We ran GGA-PBEsol on MoZn3 in P4/mmm, no. 123 and found that its in-plane ρλ product is 8.033 10⁻¹⁶ Ω m² and its product of resistivity and electron mean free path along the c direction is 11.00 10⁻¹⁶ Ω m².
When Zr4TiCu in P4/mmm is calculated with GGA-PBEsol, the in-plane ρλ product is 9.563 10⁻¹⁶ Ω m², the product of resistivity and electron mean free path along the c direction is 14.85 10⁻¹⁶ Ω m², the polycrystalline Poisson's ratio ν (Hill average) is 0.353, the polycrystalline longitudinal elastic wave velocity vl is 4.763 km s⁻¹, the S-wave velocity of the polycrystalline material is 2.270 km s⁻¹ and the Debye temperature from elastic constants is 282.4 K.
When body-centered cubic wolfram (uniaxial strain ε = -0.5% along [111]) is calculated with TM, the in-plane ρλ product is 8.922 10⁻¹⁶ Ω m², the product of resistivity and electron mean free path along the c direction is 8.971 10⁻¹⁶ Ω m², the ΔE vs. the undeformed cell is 0.396 meV/atom and the applied uniaxial stress (σ > 0 for tension) is -1.755 GPa.
When Hf2Mo in C2/m, no. 12 is calculated with GGA-PBEsol (remark: doubtful: it relaxed to a cell whose proportions differ from the given one's by over 8%), the in-plane ρλ product is 6.113 10⁻¹⁶ Ω m² and the product of resistivity and electron mean free path along the c direction is 10.11 10⁻¹⁶ Ω m².